{"formula": "triniobium aluminide", "sg": "No. 223", "case": "free-standing 0.42 nm diameter [100] nanowire, 4 atoms per repeat, as AlNb3", "xc": "PBEsol on rescaled r2SCAN geometries", "remark": "not checked against measurements", "formation energy per atom relative to the parent bulk crystal at 0 K [eV/atom]": 2.826, "effective surface energy γ_eff at 0 K (excess energy per nominal area) [J/m2]": 2.71}
{"formula": "Ni2Si", "sg": "Pnma", "case": "free-standing 0.74 nm thick (010) film, 4 atomic layers", "xc": "RPBE on rescaled r2SCAN geometries", "remark": "not checked against measurements", "formation energy per atom relative to the parent bulk crystal at 0 K [eV/atom]": 0.329, "effective surface energy γ_eff at 0 K (excess energy per nominal area) [J/m2]": 1.76}
{"formula": "titanium", "sg": "No. 194", "case": "free-standing 1.11 nm thick (10-11) film, 10 atomic layers, both faces Ti-terminated and cut 0.37 Å above the next layer", "xc": "PBEsol on rescaled r2SCAN geometries", "remark": "not checked against measurements", "formation energy per atom relative to the parent bulk crystal at 0 K [eV/atom]": 0.403, "effective surface energy γ_eff at 0 K (excess energy per nominal area) [J/m2]": 2.13}
{"formula": "Os2Al3", "sg": "No. 139", "case": "free-standing 0.44 nm thick (110) film, 2 atomic layers", "xc": "RPBE on rescaled r2SCAN geometries", "remark": "not checked against measurements", "formation energy per atom relative to the parent bulk crystal at 0 K [eV/atom]": 0.771, "effective surface energy γ_eff at 0 K (excess energy per nominal area) [J/m2]": 1.94}
{"formula": "Cu2Al3", "sg": "P-3m1", "case": "free-standing 0.56 nm diameter [2-1-10] nanowire, 7 atoms per repeat, as Al4Cu3", "xc": "PBEsol on rescaled r2SCAN geometries", "remark": "not checked against measurements", "energy per atom relative to the bulk crystal at 0 K (excess atoms referenced to Cu metal) [eV/atom]": 0.955, "excess energy per unit nominal surface area at 0 K with metallic copper as the reference for surplus atoms [J/m2]": 1.48}
{"formula": "ditantalum silicide", "sg": "No. 140", "case": "free-standing 0.41 nm thick (100) film, 4 atomic layers, both faces Si-terminated", "xc": "r2SCAN meta-GGA", "remark": "not checked against measurements", "formation energy per atom relative to the bulk compound at 0 K (chemical potential of excess atoms taken from silicon in the diamond structure) [eV/atom]": 1.141, "excess energy per unit nominal surface area at 0 K with diamond-structure silicon as the reference for surplus atoms [J/m2]": 2.34}